DFT results

orthorhombic TiBeO3 (space group Pmc2_1, #26); r²SCAN; largest coupling of a longitudinal thickness vibration: 2.6 %; largest longitudinal piezoelectric strain coefficient: 4.1 pC/N; largest longitudinal piezoelectric stress coefficient: 0.55 C/m²; largest transverse coefficient e31,f of a clamped film: 0.27 C/m²; largest longitudinal piezoelectric voltage coefficient: 58.1 mV m/N; largest harvesting figure e31,f²/ε: 1.1 GPa
monoclinic Li4Na2Br3Cl3 (space group Cm, #8); r²SCAN; largest coupling of a longitudinal thickness vibration: 25.3 %; largest longitudinal piezoelectric strain coefficient: 89.1 pC/N; largest longitudinal piezoelectric stress coefficient: 0.57 C/m²; largest transverse coefficient e31,f of a clamped film: 0.71 C/m²; largest longitudinal piezoelectric voltage coefficient: 791.5 mV m/N; largest harvesting figure e31,f²/ε: 8.1 GPa
orthorhombic KTaP4O13 (space group P2_12_12_1, #19); r²SCAN; largest coupling of a longitudinal thickness vibration: 0.1 %; largest longitudinal piezoelectric strain coefficient: 0.6 pC/N; largest longitudinal piezoelectric stress coefficient: 0.05 C/m²; largest transverse coefficient e31,f of a clamped film: 0.07 C/m²; largest longitudinal piezoelectric voltage coefficient: 8.5 mV m/N; largest harvesting figure e31,f²/ε: 0.1 GPa
rhombohedral CsGeCl3 (space group R3m); r2SCAN+rVV10; largest coupling of a longitudinal thickness vibration: 9.8 %; largest longitudinal piezoelectric strain coefficient: 13.5 pC/N; largest longitudinal piezoelectric stress coefficient: 0.51 C/m²; largest transverse coefficient e31,f of a clamped film: 0.14 C/m²; largest longitudinal piezoelectric voltage coefficient: 139.3 mV m/N; largest harvesting figure e31,f²/ε: 0.2 GPa
Na2H(OH) (space group R3m); r²SCAN; largest coupling of a longitudinal thickness vibration: 23.1 %; largest longitudinal piezoelectric stress coefficient: 0.63 C/m²
tetragonal BiLa2O4Br (space group P4mm, #99); r²SCAN; largest coupling of a longitudinal thickness vibration: 3.1 %; largest longitudinal piezoelectric strain coefficient: 12.1 pC/N; largest longitudinal piezoelectric stress coefficient: 0.44 C/m²; largest longitudinal piezoelectric voltage coefficient: 86.0 mV m/N; hydrostatic piezoelectric coefficient: 6.4 pC/N; largest piezoelectric shear coefficient: 27.2 pC/N
tetragonal Ba2O3 (space group P4mm, #99); r²SCAN; largest coupling of a longitudinal thickness vibration: 0.1 %; largest longitudinal piezoelectric stress coefficient: 0.10 C/m²; largest transverse coefficient e31,f of a clamped film: 0.17 C/m²; largest harvesting figure e31,f²/ε: 0.4 GPa; hydrostatic piezoelectric coefficient: 2.1 pC/N; least principal strain coefficient in a field along the polar axis: 0.1 pC/N
rhombohedral Nb2LiNaO6 (space group R3, #146); r²SCAN; largest coupling of a longitudinal thickness vibration: 36.2 %; largest longitudinal piezoelectric strain coefficient: 65.9 pC/N; largest longitudinal piezoelectric stress coefficient: 5.14 C/m²; largest transverse coefficient e31,f of a clamped film: 5.56 C/m²; largest longitudinal piezoelectric voltage coefficient: 94.2 mV m/N; largest harvesting figure e31,f²/ε: 58.2 GPa
SrBiAlO4 (space group Cm); r²SCAN; largest coupling of a longitudinal thickness vibration: 30.5 %; largest longitudinal piezoelectric stress coefficient: 4.83 C/m²; largest transverse coefficient e31,f of a clamped film: 11.26 C/m²; largest harvesting figure e31,f²/ε: 125.0 GPa; hydrostatic piezoelectric coefficient: 20.4 pC/N; largest coupling of a shear thickness vibration: 83.2 %
trigonal KNa2I3O9 (space group P3c1, #158); r²SCAN; largest coupling of a longitudinal thickness vibration: 33.9 %; largest longitudinal piezoelectric strain coefficient: 38.1 pC/N; largest longitudinal piezoelectric stress coefficient: 1.12 C/m²; largest transverse coefficient e31,f of a clamped film: 0.38 C/m²; largest longitudinal piezoelectric voltage coefficient: 356.5 mV m/N; largest harvesting figure e31,f²/ε: 1.4 GPa
KNaNb2O6 (space group R3); r2SCAN+rVV10; largest coupling of a longitudinal thickness vibration: 49.1 %; largest longitudinal piezoelectric stress coefficient: 7.63 C/m²; largest transverse coefficient e31,f of a clamped film: 13.41 C/m²; largest harvesting figure e31,f²/ε: 110.7 GPa; hydrostatic piezoelectric coefficient: 17.8 pC/N; least principal strain coefficient in a field along the polar axis: 2.6 pC/N
rhombohedral KIO3 (space group R3m, #160); r²SCAN; largest coupling of a longitudinal thickness vibration: 52.9 %; largest longitudinal piezoelectric strain coefficient: 63.3 pC/N; largest longitudinal piezoelectric stress coefficient: 1.51 C/m²; largest longitudinal piezoelectric voltage coefficient: 418.9 mV m/N; hydrostatic piezoelectric coefficient: 47.8 pC/N; largest piezoelectric shear coefficient: 59.7 pC/N